Simulation summary

r²SCAN+rVV10 run on sodium gallium telluride NaGaTe2 (No. 140) finished: mean atomic volume = 28.4 Å^3/atom